First-principles data

With r2SCAN+D4, we obtain for an isolated sheet of AlPS4 (No. 12) (3-layer) an electron effective mass of 0.46 m₀.
Calculations on SiS2 (No. 137) with rev-vdW-DF2 yield an electron effective mass of 0.38 m₀.
Calculations on LiBaGaP2 (C2/m) with r2SCAN yield an electron effective mass of 0.36 m₀.
Calculations on MgHf2O5 (No. 63) with optB88-vdW (remark: doubtful) yield an electron effective mass of 1.60 m₀.